{"compound": "hexagonal PdIn", "space_group": "P6₃/mmc", "method": "WC", "DOS near EF (about ±0.2 eV) [states/eV per atom]": 0.368}
{"compound": "orthorhombic Y₂ZnIn", "space_group": "Amm2", "method": "r²SCAN-L", "DOS near EF (about ±0.2 eV) [states/eV per atom]": 0.962, "mean carrier speed at the Fermi energy [10⁵ m/s]": 2.909}
{"compound": "Ba2Au2CoO2Se2", "space_group": "I4/mmm", "method": "mBEEF", "DOS near EF (about ±0.2 eV) [states/eV per atom]": 0.247, "spin polarisation of the electronic states near the Fermi level [%]": -79.33, "largest on-site spin moment [Bohr magnetons]": 2.444}
{"compound": "Ni2AuIn", "space_group": "P4/mmm", "system": "on the lattice of Pd2AuIn", "method": "rev-vdW-DF2", "DOS near EF (about ±0.2 eV) [states/eV per atom]": 0.444, "largest on-site spin moment [Bohr magnetons]": 0.000}
{"compound": "tetragonal Pd₂Ag₂Zn", "space_group": "I4/mmm", "method": "HISS", "DOS near EF (about ±0.2 eV) [states/eV per atom]": 0.190, "VRH shear modulus G [GPa]": 45.37, "isotropic Young's modulus in the Voigt–Reuss–Hill (VRH) scheme [GPa]": 120.6, "C11 [GPa]": 172.2, "C12 [GPa]": 81.63, "C13 [GPa]": 102.3}
{"compound": "hexagonal HfTiCSb", "space_group": "P-6m2", "method": "HSE", "DOS near EF (about ±0.2 eV) [states/eV per atom]": 0.446}
{"compound": "tetragonal PtNiCuAl₃", "space_group": "P4mm", "method": "SCAN", "DOS near EF (about ±0.2 eV) [states/eV per atom]": 0.298}
{"compound": "Mn2InGa2", "space_group": "Cmmm", "method": "AM05", "remark": "not the ground state", "DOS near EF (about ±0.2 eV) [states/eV per atom]": 0.716, "spin polarisation of the electronic states near the Fermi level [%]": -36.70, "largest on-site spin moment [Bohr magnetons]": 2.828}
{"compound": "MoN", "space_group": "P63/mmc", "system": "+0.5% uniaxial strain along [0001]", "method": "HSE12s", "DOS near EF (about ±0.2 eV) [states/eV per atom]": 0.269, "total energy per atom referenced to zero strain [meV/atom]": 0.520, "tension-positive uniaxial stress [GPa]": 3.768}
{"compound": "CaYRh2", "space_group": "P4/mmm", "method": "HSE", "remark": "doubtful", "DOS near EF (about ±0.2 eV) [states/eV per atom]": 0.338, "mean carrier speed at the Fermi energy [10⁵ m/s]": 6.686}
{"compound": "cubic Fe (iron)", "space_group": "Fm-3m", "system": "pressurized to 7.5 GPa", "method": "WC", "remark": "doubtful", "DOS near EF (about ±0.2 eV) [states/eV per atom]": 1.567, "mean carrier speed at the Fermi energy [10⁵ m/s]": 3.845}
{"compound": "delta-titanium nitride", "method": "GGA-PBEsol", "DOS near EF (about ±0.2 eV) [states/eV per atom]": 0.399, "mean carrier speed at the Fermi energy [10⁵ m/s]": 7.349, "polarization-averaged intraband plasma energy [eV]": 7.931, "(ρλ)_avg over directions [10⁻¹⁶ Ω m²]": 5.916, "observed": "plasma energy = 7 eV"}
{"compound": "orthorhombic In₂S (indium(I) sulfide)", "space_group": "Cmcm", "system": "-4.5% (001) biaxial strain", "method": "r²SCAN+D4+SOC", "DOS near EF (about ±0.2 eV) [states/eV per atom]": 0.208, "total energy per atom referenced to zero strain [meV/atom]": 49.83, "average in-plane stress (tensile positive) [GPa]": -8.277}
{"compound": "cubic Hf₂MoPt", "space_group": "Fm-3m", "method": "r²SCAN", "DOS near EF (about ±0.2 eV) [states/eV per atom]": 0.319, "mean carrier speed at the Fermi energy [10⁵ m/s]": 4.400}
{"compound": "cubic Ni₃PdC", "space_group": "Pm-3m", "method": "HSE", "DOS near EF (about ±0.2 eV) [states/eV per atom]": 0.507}
{"compound": "TaAl3", "space_group": "Pm-3m", "method": "HISS+SOC", "remark": "doubtful: the k-mesh, or the interpolation on it, may be too coarse", "DOS near EF (about ±0.2 eV) [states/eV per atom]": 0.476, "mean carrier speed at the Fermi energy [10⁵ m/s]": 5.960}
{"compound": "RuGa2Al6", "space_group": "P-62m", "method": "HSE", "DOS near EF (about ±0.2 eV) [states/eV per atom]": 0.209, "VRH shear modulus G [GPa]": 60.77, "isotropic Young's modulus in the Voigt–Reuss–Hill (VRH) scheme [GPa]": 151.6, "C11 [GPa]": 213.1, "C12 [GPa]": 72.98, "C13 [GPa]": 46.11}
{"compound": "cubic TaFeNiAl", "space_group": "F-43m", "system": "in the unit cell of TaFeIrAl", "method": "HSE", "DOS near EF (about ±0.2 eV) [states/eV per atom]": 0.191, "spin polarisation of the electronic states near the Fermi level [%]": 48.01, "largest on-site spin moment [Bohr magnetons]": 1.926}
{"compound": "tetragonal Ti₂TaZrN₄", "space_group": "I4/mmm", "method": "WC", "DOS near EF (about ±0.2 eV) [states/eV per atom]": 0.420}
{"compound": "hexagonal CuAl", "space_group": "P6/mmm", "method": "optB86b-vdW", "DOS near EF (about ±0.2 eV) [states/eV per atom]": 0.291}
{"compound": "rhombohedral SnSTe", "space_group": "R-3m", "system": "in the unit cell of TiSTe", "method": "PBEsol+SOC", "DOS near EF (about ±0.2 eV) [states/eV per atom]": 0.440}
{"compound": "IrRh5Ni3", "space_group": "P31m", "system": "on the lattice of Co5IrNi3", "method": "r²SCAN+rVV10", "DOS near EF (about ±0.2 eV) [states/eV per atom]": 1.202}
{"compound": "CdPbSn2Te4", "space_group": "P2/m", "system": "on the lattice of MgPbSn2Te4", "method": "GGA-PBEsol", "DOS near EF (about ±0.2 eV) [states/eV per atom]": 0.157}
{"compound": "orthorhombic V₂Ni", "space_group": "Fmmm", "method": "LDA", "DOS near EF (about ±0.2 eV) [states/eV per atom]": 1.001, "mean carrier speed at the Fermi energy [10⁵ m/s]": 3.348}
{"compound": "orthorhombic nickel monosilicide", "space_group": "Pnma", "system": "+1.5% (001) biaxial strain", "method": "r²SCAN", "DOS near EF (about ±0.2 eV) [states/eV per atom]": 0.243, "total energy per atom referenced to zero strain [meV/atom]": 4.983, "average in-plane stress (tensile positive) [GPa]": 4.530}
{"compound": "cubic AuIn₂", "space_group": "Fm-3m", "system": "under uniaxial strain of -1.6% in the [111] direction", "method": "GGA-PBEsol", "DOS near EF (about ±0.2 eV) [states/eV per atom]": 0.343, "mean carrier speed at the Fermi energy [10⁵ m/s]": 11.54, "total energy per atom referenced to zero strain [meV/atom]": 0.857, "tension-positive uniaxial stress [GPa]": -1.006}
{"compound": "tetragonal Nb₃IrRu₂", "space_group": "P4/mmm", "method": "MS0", "DOS near EF (about ±0.2 eV) [states/eV per atom]": 0.772}
{"compound": "tetragonal AgSc₄Zr", "space_group": "P4/mmm", "method": "rMS-RPBEl", "DOS near EF (about ±0.2 eV) [states/eV per atom]": 1.387}
{"compound": "VMo2CrO6", "space_group": "R3", "method": "r²SCAN", "DOS near EF (about ±0.2 eV) [states/eV per atom]": 0.444}
{"compound": "tetragonal Y₄AgZn", "space_group": "P4/mmm", "method": "GGA-PBEsol", "DOS near EF (about ±0.2 eV) [states/eV per atom]": 1.418, "VRH shear modulus G [GPa]": 28.96, "isotropic Young's modulus in the Voigt–Reuss–Hill (VRH) scheme [GPa]": 73.90, "C11 [GPa]": 82.11, "C12 [GPa]": 41.85, "C13 [GPa]": 41.37}
{"compound": "EuAg2Zn2", "space_group": "I4/mmm", "method": "GGA-PBEsol", "DOS near EF (about ±0.2 eV) [states/eV per atom]": 1.050, "spin polarisation of the electronic states near the Fermi level [%]": 52.47, "largest on-site spin moment [Bohr magnetons]": 6.810}
{"compound": "full-Heusler MnRh₂Sn", "method": "HSE12", "DOS near EF (about ±0.2 eV) [states/eV per atom]": 0.228, "spin polarisation of the electronic states near the Fermi level [%]": 70.54, "largest on-site spin moment [Bohr magnetons]": 4.349}